| compound | system | method | remark | binding-energy shift of the Be 1s photoemission peak from its position in the defect-free material [eV] | initial-state component of the beryllium 1s XPS chemical shift, referenced to the defect-free host [eV] | final-state contribution to the Be 1s core-level shift relative to the perfect crystal [eV] |
|---|---|---|---|---|---|---|
| bromellite (beryllium oxide) | O vacancy defect (Vac_{O}), charge -2, atom: Be with 3 O at 1.60 to 1.71 Å and 3 Be at 2.11 to 2.23 Å, 2.1 Å from the defect | r2SCAN ΔSCF | such values missed their lab check, which had only other elements | -3.29 | -2.59 | -0.70 |